Compound	Case	Theory	Remark	Energy relative to the polar o-phase (Pca2_1) film [meV per formula unit]
antipolar orthorhombic (Pbca) HfO2 doped with 12.5 cat.% Al, charge-compensated by oxygen vacancies on 3.12% of the O sites	-2% biaxial strain relative to the polar phase's (001) plane, lowest-energy orientation for this phase, one Hf28Al4O62 SQS cell	LDA	not checked against measurements; a more distorted form of the stress-free polar phase is lower	-29.5